We ran PBE on FeCoSn2 (space group P6/mmm) and found that its density of states N(E) averaged over approximately E_F ± 0.4 eV is 0.839 states/eV per atom, its spin polarization around the Fermi energy is -8.81 % and its largest on-site spin moment is 2.103 μB.
When PtPb4 (space group Ccce) is calculated with PBEsol (remark: without LO-TO splitting), the highest phonon wavenumber at q = 0 (without LO–TO splitting) is 119 cm^-1.
When In2AlAsSb2 (space group F222) is calculated with MACE-MPA-0 (machine-learned potential), the mean atomic volume is 25 Å3/atom.
When the (010) surface of Ta3CN2 (space group Imm2) (13.5 Å film) is calculated with PBE, the workfunction is 4.7 eV.
When monoclinic hafnium dioxide(010) (space group P21/c) (7.7 Å film) is calculated with PBEsol, the average nearest-neighbor distance ⟨d_NN⟩ is 2.014 angstrom, the height difference between the highest and lowest nuclei in the film is 6.756 angstrom and the shortest nearest-neighbor distance is 1.921 angstrom.
When W2Mo(100) (space group Cmmm) (9.0 Å film) is calculated with PET-MAD-S 1.6 (machine-learned potential), the surface energy σ is 3.4 J/m^2.
When D022 niobium trialuminide is calculated with PBE, the density of states N(E) averaged over approximately E_F ± 0.4 eV is 0.155 states/eV per atom.
Experiment gives ZnO (phase not stated) a band gap of 3.37 eV (intrinsic ZnO). We ran TPSS on zinc(II) oxide (space group P63mc) and found that its calculated maximum bandgap in the neighbourhood of the Fermi energy is 0.856 eV and its calculated HOMO-LUMO energy gap ΔE_HL is 0.856 eV.
When an ultrathin sheet of BiSbTe3 (space group P21/m) (1 layer) is calculated with PBE+D3(BJ) (remark: doubtful), the cleavage energy E_cl is 0.4 J/m^2.
When SrCu2S2(101) (space group I4/mmm) (10.7 Å film) is calculated with r²SCAN0, the calculated electronic band gap is 2.6 eV.
We ran PBE on Pb5SeTe4(110) (space group I4/mmm) (6.4 Å film) (remark: doubtful: it includes the strain energy of another functional's geometry) and found that its surface energy σ is 0.1 J/m^2.
We ran SCAN on YSc5N6 (space group C2/m) (remark: doubtful: it includes the strain energy of another functional's geometry) and found that its E_form is -2.2 eV atom⁻¹.
When In2Ga4N3As3 (space group P3m1) is calculated with MACE-MPA-0 (machine-learned potential), the elastic stiffness constant C44 is 27.82 GPa, the Poisson's ratio ν_H in the Hill approximation is 0.341 and the empirically predicted hardness H_V is 4.268 GPa.
We ran r²SCAN+D3(BJ) on neutral tungsten on the molybdenum site in WMoSe4 (space group Pmmn) (24-atom cell, from the pure elements) and found that its E_f is 0.4 eV.
We ran PBE+rVV10L on the (10-11) surface of GeSb2Te4 (space group R-3m) (7.3 Å film) (remark: doubtful: it includes the strain energy of another functional's geometry) and found that its surface energy σ is 0.4 J/m^2.
When a neutral tin vacancy defect (next to 6 Ca and 3 Cd) in CaCdSn (space group P31m) (27-atom cell, from the pure elements) is calculated with PET-MAD-S 1.6 (machine-learned potential), the E_f is 1.9 eV.
We ran PBEsol on HfZrO4 (space group P21/m) and found that its unit-cell edge length a is 5.153 angstrom, its b is 3.574 angstrom, its unit-cell parameter c is 7.146 angstrom, its mass per unit volume is 8.422 g/cm^3, its average nearest-neighbor distance ⟨d_NN⟩ is 2.070 angstrom and its β angle of the conventional unit cell is 90.01 degrees.
When Y2PN (space group P4/mmm) is calculated with PBE, the modulus of rigidity (Hill average) is 77.83 GPa, the Young's modulus (Voigt–Reuss–Hill average) is 187.4 GPa, the ΔE_mix vs. Fm-3m YN and Fm-3m YP is 326.9 meV/atom, the Poisson's ratio ν_H in the Hill approximation is 0.204, the v_L (polycrystal) is 6.551 km/s and the aggregate shear-wave velocity V_S is 3.996 km/s.
We ran HSE06@PBE on a neutral sulfur vacancy defect (site 1 of 3) in H3AlS3 (space group P212121) (28-atom cell) and found that its calculated maximum bandgap in the neighbourhood of the Fermi energy is 3.881 eV and its calculated HOMO-LUMO energy gap ΔE_HL is 3.881 eV.
When neutral oxygen in an interstitial position in β-molybdenum diboride (space group R-3m) (24-atom cell, B-rich) is calculated with PBE (remark: doubtful: it includes the strain energy of another functional's geometry), the E_f is 2.3 eV.
When an ultrathin sheet of Bi2Sb2SeTe5 (space group Pm) (1 layer) is calculated with vdW-DF-cx, the calculated electronic band gap is 0.9 eV.
When Ta2W2Mo (space group Cm) is calculated with r2SCAN, the E_form is -0.1 eV atom⁻¹.
In the lab, TiO2 (anatase, I41/amd) shows an ionisation energy of 7.3 eV (valence band maximum relative to vacuum). We ran r2SCAN on the (100) facet of titania(B) (11.5 Å film) and found that its E_vac − E_VBM is 7.8 eV.
We ran RPBE on a strontium atom occupying a potassium lattice site in KNaSe (space group F-43m) (12.5% Sr) and found that its calculated maximum bandgap in the neighbourhood of the Fermi energy is 1.823 eV and its calculated HOMO-LUMO energy gap ΔE_HL is 0.000 eV.
We ran r2SCAN on the (10-10) facet of lonsdaleite (carbon) (4.4 Å film, hydrogen-capped) and found that its electron affinity χ is 0.6 eV.
When Al5PAs3Sb (space group Imm2) is calculated with PBE (remark: doubtful), the ε(0) is 12.
When Mg3AlCd3 (space group Cm) is calculated with PET-OMat-S (machine-learned potential), the mean atomic volume is 21 Å3/atom.
We ran SevenNet-0+D3(BJ) (machine-learned potential) on a zirconium atom occupying a scandium lattice site in YScTa2O8 (space group P2) (1 in 4) and found that its substitution energy E_sub is 0.7 eV.
We ran MACE-MPA-0 (machine-learned potential) on Mg4CoNi (space group C222) and found that its bulk modulus B is 61 GPa.
We ran PBEsol on InAl3O6 (space group R3) and found that its bulk modulus B is 214 GPa.
Experiment gives CdS (P63mc) an electron affinity of 4.5 eV (approximate value). When zinc-blende cadmium(II) sulfide(110) (space group F-43m) (4.2 Å film) is calculated with PW91, the electron affinity χ is 3.8 eV.
We ran PBE+D3(BJ) on a neutral native sulfur interstitial in HfSSe (space group P-6m2) (24-atom cell) and found that its density of states N(E) averaged over approximately E_F ± 0.4 eV is 0.158 states/eV per atom.